DFT results

Pr2Co2SiC [Immm, orthorhombic] | r²SCAN | ε″ (interband, 0.5 eV): 64 | ε″ (interband, 0.75 eV): 45 | ε″ (interband, 1 eV): 28 | ε″ (interband, 1.25 eV): 26 | ε″ (interband, 1.5 eV): 22 | ε″ (interband, 2 eV): 18
Ca3Au2Al3 [Pnma, orthorhombic] | r²SCAN | gold 5d occupation number per atom: 9.6 | DOS-weighted average of E − EF over occupied Au 5d states: -5.43 eV | aluminum 3p occupation number per atom: 2.8 | DOS-weighted average of E − EF over occupied Al 3p states: -2.27 eV
Sc3RhZn [Cmcm, orthorhombic] | r²SCAN | bulk modulus B: 85.9 GPa
Rb2LiEuBr6 [Fm-3m, cubic] | r²SCAN+rVV10 | quadrupole asymmetry parameter for bromine: 0.26 | magnitude of e²qQ/h at the Br site: 67.6 MHz | highest NQR transition frequency for Br: 34.2 MHz
Pd12Ga3Sn [P4/mmm, tetragonal] | r²SCAN | optical absorption per unit volume of a small spherical particle in water between 400 and 700 nm: 13 μm²/μm³ | optical absorption per unit volume of a small spherical particle in water between 700 and 1350 nm: 3.7 μm²/μm³
La4RhAl12 [Im-3m, cubic] | r²SCAN | N_5d(EF) of La in states/(eV·La atom): 0.38 | N_4f(EF) of La in states/(eV·La atom): 0.087 | N_4d(EF) of Rh in states/(eV·Rh atom): 0.23 | N_3p(EF) of Al in states/(eV·Al atom): 0.21
CaC2S2O6F6 [R-3, rhombohedral] | r²SCAN+rVV10 | carbon 2p occupation number per atom: 1.6 | DOS-weighted average of E − E_VBM over occupied C 2p states: -7.58 eV | sulfur 3p occupation number per atom: 1.6 | DOS-weighted average of E − E_VBM over occupied S 3p states: -6.33 eV | oxygen 2p occupation number per atom: 4.9 | DOS-weighted average of E − E_VBM over occupied O 2p states: -2.45 eV
BiPtTe [Pmn21, orthorhombic] | r²SCAN+rVV10 | mean imaginary part of the interband dielectric function from 800 to 2500 nm: 21
Y3Pd2In2 [Cmmm, orthorhombic] | r²SCAN | bulk modulus B: 73.2 GPa
Cs6YTe4 [P63mc, hexagonal] | r²SCAN+rVV10 | avg. Bader charge (Cs): 0.70 e | avg. Bader charge (Y): 1.74 e | avg. Bader charge (Te): -1.42 e
Y5ScAs6 [C2/m, monoclinic] | HSE | theoretical E_gap: 0.00 eV
VNi3Ir [Cm, monoclinic] | r²SCAN (remark: metallic, and in good metals electrons carry most of the heat) | ratio of bulk modulus to shear modulus: 2.32 | longitudinal wave velocity: 5.73 km/s | sound velocity vT (shear mode): 3.00 km/s | average sound velocity: 3.36 km/s | Debye temperature: 440 K | minimal lattice thermal conductivity (k_min): 1.3 W/(m·K)
Y8NSe3S3 [R-3m, rhombohedral] | r²SCAN | N_4d(EF) of Y in states/(eV·Y atom): 0.49 | N_2p(EF) of N in states/(eV·N atom): 0.025 | N_4p(EF) of Se in states/(eV·Se atom): 0.046 | N_3p(EF) of S in states/(eV·S atom): 0.046
(C4H10O2N)Cl·H2O [P1, triclinic] | r²SCAN+rVV10 | C45: -2.3 GPa | C46: 0.2 GPa | C56: -1.3 GPa
C7H7CuNO6 [C2/c, monoclinic] | r²SCAN+rVV10 | net magnetization: 0.059 T
C13H16N4O2 [P21212, orthorhombic] | r²SCAN+rVV10 | mh* (∥ a): 12 m_e
Ba4AlAs4 [P42/nmc, tetragonal] | r²SCAN+rVV10 | ρ × λ (worst axis): 36.2 ×10⁻¹⁶ Ω m²
Sr2RhPd3Sb4 [P-4m2, tetragonal] | r²SCAN | electronic DOS at the Fermi energy: 0.51 per eV per atom
YSe2 [Immm, orthorhombic] | r²SCAN+rVV10 | distance to the convex hull: 41 meV per atom | cohesion energy: 5.06 eV per atom | mass density: 5.39 g/cm³
Ca5MgCu2 [Immm, orthorhombic] | r²SCAN | bulk modulus B0: 25 GPa
HgIn2Se3S [P1] | r²SCAN+rVV10 | DOS-weighted average of E − E_VBM over occupied Se 4p states: -2.10 eV | sulfur 3p occupation number per atom: 4.7 | DOS-weighted average of E − E_VBM over occupied S 3p states: -2.35 eV
Na4Pm3ErS8 [R-3m, rhombohedral] | r²SCAN | effective hole mass parallel to the ab plane: 1.4 m_e | c-axis hole effective mass: 1.3 m_e
Ba5Ru2O9(O2) [C2/c, monoclinic] | r²SCAN | C11: 133 GPa | C12: 60.0 GPa | C13: 66.9 GPa | C22: 124 GPa | C23: 64.0 GPa | C33: 220 GPa
AgIn(SeO3)2 [Pnma, orthorhombic] | r²SCAN with spin–orbit coupling | magnitude of the valence-band spin splitting: 0.00 meV | valence-band spin-splitting constant: 0.00 eV Å | spin-splitting energy ΔE (CB): 0.00 meV | linear spin-splitting coefficient of the conduction band: 0.00 eV Å
Tl3Cu2O4 [C2/c, monoclinic] | r²SCAN+U | max. atomic-sphere spin moment ms: 0.60 Bohr magnetons | min E(other magnetic orders) − min E(altermagnetic orders): -28 meV per magnetic atom
La2Ir3Sn5 [Cmc21, orthorhombic] | r²SCAN | electronic DOS at the Fermi energy: 0.53 per eV per atom
MnPt6In [P4/mmm, tetragonal] | r²SCAN | ρ × λ (worst axis): 9.44 ×10⁻¹⁶ Ω m² | charge-current spin polarization Pj: 19 %
CdSnP14 [Pnma, orthorhombic] | r²SCAN | avg. Bader charge (Cd): 0.69 e | avg. Bader charge (Sn): 0.81 e | avg. Bader charge (P): -0.11 e
RbZnInO3 [P21/m, monoclinic] | r²SCAN | E(VB) − E(VB−1): 0.01 eV
TiV2Te6 [P-1] | r²SCAN+rVV10 | volume per atom: 27.1 Å³ per atom
Mn3Ru [Cmcm, orthorhombic] | r²SCAN | elastic shear modulus: 59.6 GPa | Young modulus: 154 GPa | Poisson ratio (ν): 0.30 | mass density: 7.96 g/cm³ | bulk modulus B: 126 GPa | AU: 1.5
NbCoRuSn [F-43m, cubic] | r²SCAN shifted to the HSE06 gap | absorption coefficient at 589 nm from direct transitions: 33 per μm | maximum theoretical PV efficiency for a 0.5-micrometer-thick absorber (direct absorption only): 7.6 %